According to GGA-PBE, CaHgIn10 in No. 191 has a formation energy of 0.0 eV atom⁻¹.
According to CHGNet 0.3.0+D3(BJ) (machine-learned potential), BaSrHf2O6 in No. 123 (ε_[001] = -0.5%, uniaxial) has a strain energy of 0.291 meV atom⁻¹ and a σ_uniaxial (tensile > 0) of -1.302 GPa.
At the EAM (force field) level, FeMo2 in No. 164 (P-3m1 site ordering, fraction of unlike pairs = 42%) shows a mean atomic volume of 14 A^3/atom.
At the PET-MAD-S 1.6 (machine-learned potential) level, BaSrHfSnO6 in No. 131 (biaxial ε_∥ = -3%, (001) plane) shows a mean atomic volume of 13 A^3/atom.
According to rev-vdW-DF2, PdSeS in No. 29 (biaxial ε_∥ = +1.5%, (010) plane) has a unit-cell edge length a of 5.770 Å, a lattice parameter b of 7.102 Å, a c-axis length of 5.859 Å, a density ρ of 6.016 g cm⁻³, a mean nearest-neighbour (NN) spacing of 2.310 Å and a smallest first-neighbour distance of sulfur of 2.274 Å.
According to GGA-PBEsol, Ag3CuNi2Sn2 in No. 6 (+4.5% [100]/[010] shear strain) has a mean nearest-neighbour (NN) spacing of 2.670 Å, a smallest first-neighbour distance of copper of 2.635 Å and a maximum distance from Cu to its first-shell neighbors of 3.017 Å.
According to GGA-PBEsol, Fe3Co5 in No. 25 (biaxial ε_∥ = +0.8%, (010) plane) (remark: doubtful) has a net magnetic moment μ of 0.9 Bohr magnetons per atom.
According to GGA-PBE, V2CO in R-3m (remark: doubtful: it includes the strain energy of another functional's geometry) has a formation energy of -1.2 eV atom⁻¹.
According to GGA-PBEsol, GeSi3 in Cm (-2% biaxial strain in the (001) plane) has a unit-cell edge length a of 19.78 Å, a lattice parameter b of 3.812 Å, a c-axis length of 6.770 Å, a density ρ of 3.236 g cm⁻³, a mean nearest-neighbour (NN) spacing of 2.338 Å and a smallest first-neighbour distance of silicon of 2.322 Å.
According to PET-OMat-S (machine-learned potential), Sn2GePb5 in No. 156 (ε_[0001] = +1.5%, uniaxial) has a strain energy of 1.190 meV atom⁻¹ and a σ_uniaxial (tensile > 0) of 0.640 GPa.
According to GW (G0W0@PBE), Ca2NH in No. 164 (ε_[0001] = -2%, uniaxial) (remark: doubtful: the result may have an error that comes from the set-up or the analysis) has a calculated electronic band gap of 2.1 eV.
According to DFT-LDA, GaSbSe2Te in No. 160 has a formation energy of -0.2 eV atom⁻¹.
According to GGA-PBEsol, Sb2FeGaO6 in No. 146 (under biaxial strain of -3% in the (0001) plane, other dimensions fixed) has a largest on-site spin moment of 3.898 μ_B, a strain energy of 22.49 meV atom⁻¹ and a ⟨σ_∥⟩ (tension positive) of -10.03 GPa.
According to CHGNet 0.3.0 (machine-learned potential), Si6C5Ge in No. 8 (ε_[001] = +0.8%, uniaxial) has a mean atomic volume of 12 A^3/atom.
At the SevenNet-0 (machine-learned potential) level, FeNi in No. 166 shows a formation energy of 0.0 eV atom⁻¹.
At the GGA-PBEsol level, BaMg2PAs in P4mm shows a mean atomic volume of 28 A^3/atom.
According to r²SCAN, MnO in No. 131 (remark: not the ground state) has a net magnetic moment μ of 1.9 Bohr magnetons per atom.
According to MACE-MPA-0+D3(BJ) (machine-learned potential), Ga2SeS in No. 186 (biaxial ε_∥ = +0.75%, (0001) plane) has a strain energy of 1.046 meV atom⁻¹ and a ⟨σ_∥⟩ (tension positive) of 0.927 GPa.
According to HSE, Ge9Si in I-4m2 (+3.38% shear strain between [001] and [110]) (remark: doubtful: the step to a band edge, which was taken from another method's bands, may not hold here) has a calculated electronic band gap of 0.7 eV.
According to HSE06@PBE, AsNbO4 in No. 2 has a calculated electronic band gap of 3.8 eV.
At the GGA-PBEsol level, BaSrZrNbO6 in No. 216 shows a formation energy of -3.2 eV atom⁻¹.
According to DFT-LDA, Na2TaNbO6 in No. 146 (remark: doubtful: it includes the strain energy of another functional's geometry) has a formation energy of -2.9 eV atom⁻¹.
According to GGA-PBEsol, LaSi2 in No. 213 has a mean atomic volume of 22 A^3/atom.
At the r²SCAN level, zinc-blende AlP in F-43m (+2.4% uniaxial strain along [110]) shows a mean atomic volume of 21 A^3/atom.